First-principles data

[Meep, on r2SCAN] pilsenite (Bi4Te3) (space group R-3m, rhombohedral), gap: HSE06, wavelength: 193, period: 100, width: 30, height: 150: wire-grid extinction ratio at 193 nm = 13.8 dB, wire-grid transmittance at 193 nm = 25 %
[Meep, on r2SCAN with the gap of HSE06] cubic HfO2 (space group Fm-3m): wire-grid extinction ratio at 193 nm = 9.6 dB, wire-grid transmittance at 193 nm = 25 %
[Meep, on r2SCAN] hexagonal SnPtSm (space group P-62m, hexagonal): wire-grid extinction ratio at 193 nm = 17.1 dB, wire-grid transmittance at 193 nm = 29 %
[Meep, on r2SCAN+rVV10] orthorhombic Sn4Mg4Ca3 (space group Immm, orthorhombic): wire-grid extinction ratio at 193 nm = 7.7 dB, wire-grid transmittance at 193 nm = 26 %
[Meep, on r2SCAN] monoclinic Sn8Ba3Li4 (space group C2/m, monoclinic): wire-grid extinction ratio at 193 nm = 8.1 dB, wire-grid transmittance at 193 nm = 24 %
[Meep, on r2SCAN+U with the gap of HSE06] monoclinic V4Ni2O9 (space group Cc, monoclinic): wire-grid extinction ratio at 193 nm = 37.1 dB, wire-grid transmittance at 193 nm = 28 %
[an index that was given by hand] GeSiS3 (space group P21/c), gap: HSE06, wavelength: 193, period: 100, width: 30, height: 150 (remark: with an index that was given by hand): wire-grid extinction ratio at 193 nm = 27.5 dB, wire-grid transmittance at 193 nm = 28 %, film's refractive index n at 193 nm = 1.96, film's extinction coefficient k at 193 nm = 1.53
[Meep, on r2SCAN+rVV10] tetragonal In2Ir2Sr (space group I4/mmm, tetragonal): wire-grid extinction ratio at 193 nm = 18.9 dB, wire-grid transmittance at 193 nm = 27 %
[Meep, on r2SCAN] rhombohedral CrAg6Cl12 (space group R-3, rhombohedral): wire-grid extinction ratio at 193 nm = 14.1 dB, wire-grid transmittance at 193 nm = 44 %
[Meep, on r2SCAN+U with the gap of HSE06] triclinic V13ZnO18 (space group P1, triclinic): wire-grid extinction ratio at 193 nm = 19.1 dB, wire-grid transmittance at 193 nm = 36 %
[an index that was given by hand] triclinic SbTe2Se6 (space group P-1, triclinic), gap: HSE06, wavelength: 193, period: 100, width: 30, height: 150 (remark: with an index that was given by hand): wire-grid extinction ratio at 193 nm = 12.7 dB, wire-grid transmittance at 193 nm = 28 %, film's refractive index n at 193 nm = 1.05, film's extinction coefficient k at 193 nm = 2.12
[Meep, on r2SCAN+rVV10] cubic Sb5S8 (space group F-43m, cubic): wire-grid extinction ratio at 193 nm = 14.1 dB, wire-grid transmittance at 193 nm = 27 %
[Meep, on r2SCAN with the gap of HSE06] Ba3Si6O12N2 (space group P-3): wire-grid extinction ratio at 193 nm = -0.1 dB, wire-grid transmittance at 193 nm = 96 %
[Meep, on r2SCAN+rVV10] monoclinic Sn2In3Ba (space group C2/m, monoclinic): wire-grid extinction ratio at 193 nm = 3.6 dB, wire-grid transmittance at 193 nm = 27 %
[Meep, on r2SCAN+U with the gap of HSE06] monoclinic Cu3NiO9P2 (space group P21/c, monoclinic): wire-grid extinction ratio at 193 nm = 5.8 dB, wire-grid transmittance at 193 nm = 64 %
[Meep, on r2SCAN] orthorhombic Cd5Au3Rb (space group Cmcm, orthorhombic): wire-grid extinction ratio at 193 nm = 0.4 dB, wire-grid transmittance at 193 nm = 13 %
[Meep, on r2SCAN] monoclinic Al4FeSm (space group P21/m, monoclinic), gap: HSE06, wavelength: 193, period: 100, width: 30, height: 150: wire-grid extinction ratio at 193 nm = 14.1 dB, wire-grid transmittance at 193 nm = 31 %
[Meep, on r2SCAN+U with the gap of HSE06] BaMnTeO6 (space group P312): wire-grid extinction ratio at 193 nm = 28.7 dB, wire-grid transmittance at 193 nm = 31 %
[Meep, on r2SCAN] η6-Sn4Cu5: wire-grid extinction ratio at 193 nm = 9.5 dB, wire-grid transmittance at 193 nm = 26 %
[Meep, on r2SCAN+rVV10] Pd5Se8 (space group F-43m), gap: HSE06, wavelength: 193, period: 100, width: 30, height: 225: wire-grid extinction ratio at 193 nm = 36.3 dB, wire-grid transmittance at 193 nm = 19 %
[an index that was given by hand] trigonal Nb6Mn3O11 (space group P-3m1, trigonal), gap: HSE06, wavelength: 193, period: 100, width: 30, height: 225 (remark: with an index that was given by hand): wire-grid extinction ratio at 193 nm = 57.2 dB, wire-grid transmittance at 193 nm = 16 %, film's refractive index n at 193 nm = 2.03, film's extinction coefficient k at 193 nm = 1.19
[Meep, on r2SCAN with the gap of HSE06] orthorhombic CdGaO4B (space group Ccc2, orthorhombic): wire-grid extinction ratio at 193 nm = 6.5 dB, wire-grid transmittance at 193 nm = 65 %
[Meep, on r2SCAN] rhombohedral CoFe6Si (space group R-3m, rhombohedral): wire-grid extinction ratio at 193 nm = 18.1 dB, wire-grid transmittance at 193 nm = 27 %
[Meep, on r2SCAN] tetragonal RuCoSc4 (space group I422, tetragonal): wire-grid extinction ratio at 193 nm = 10.6 dB, wire-grid transmittance at 193 nm = 27 %
[Meep, on r2SCAN+rVV10] Cs2Ag2F5 (space group Imma): wire-grid extinction ratio at 193 nm = 5.1 dB, wire-grid transmittance at 193 nm = 62 %
[Meep, on r2SCAN+rVV10] hexagonal Bi3Sn10In3 (space group P-62m, hexagonal): wire-grid extinction ratio at 193 nm = 1.9 dB, wire-grid transmittance at 193 nm = 30 %
[Meep, on r2SCAN with the gap of HSE06] monoclinic ordered Ga0.25Al0.75N (space group Pm, monoclinic): wire-grid extinction ratio at 193 nm = 7.3 dB, wire-grid transmittance at 193 nm = 56 %
[Meep, on r2SCAN with the gap of HSE06] rhombohedral BiAs3Te6 (space group R3m, rhombohedral): wire-grid extinction ratio at 193 nm = 7.0 dB, wire-grid transmittance at 193 nm = 20 %
[Meep, on r2SCAN+rVV10] monoclinic NiHf2As (space group P21/m, monoclinic): wire-grid extinction ratio at 193 nm = 25.4 dB, wire-grid transmittance at 193 nm = 30 %
[Meep, on r2SCAN+U with the gap of HSE06] VSiO3 (space group C2/c): wire-grid extinction ratio at 193 nm = 2.6 dB, wire-grid transmittance at 193 nm = 79 %
[Meep, on r2SCAN+D4] rhombohedral Bi8S3 (space group R-3m, rhombohedral): wire-grid extinction ratio at 193 nm = 4.6 dB, wire-grid transmittance at 193 nm = 19 %
[an index that was given by hand] Li4CaZn2 (space group R-3m), gap: HSE06, wavelength: 193, period: 100, width: 30, height: 150 (remark: with an index that was given by hand): wire-grid extinction ratio at 193 nm = -4.9 dB, wire-grid transmittance at 193 nm = 7 %, film's refractive index n at 193 nm = 0.53, film's extinction coefficient k at 193 nm = 1.05